compound, symmetry, method, bulk modulus [GPa]
Mn4ZnC2, Pnma, DFT (r2SCAN), 174
TlAgTe2, P4/nmm, r²SCAN+rVV10, 35
Na3Ti3Mo4Si4N16, Pm, DFT (r2SCAN), 123
NaBiO3, R3c, DFT (r2SCAN), 109
BaSrCaH4Cl2, P4/nmm, DFT (r2SCAN), 40
Nb4W5, Im-3m, DFT (r2SCAN), 250
RbGe4Nb16Te16, C2/m, r²SCAN+rVV10, 29
Cs5As3O10, C2/c, r²SCAN+rVV10, 29
RbLi2Sc3O6, P-3m1, r²SCAN+rVV10, 116
Cu6GaGe, P4/mmm, DFT (r2SCAN), 146
Zr3PS4, P6_3/mmc, DFT (r2SCAN), 32
Lu6Nb3C8, P-31m, DFT (r2SCAN), 172